Calculated properties

When Au1 S1 Se2 Y4 [P2/m, No. 10] is calculated with r2SCAN meta-GGA, the shear modulus is 38.4 GPa, the Young's modulus is 98.7 GPa, the Poisson ratio is 0.28, the density is 6.42 g/cm³, the hydrostatic bulk modulus is 76.1 GPa and the universal anisotropy index is 1.2.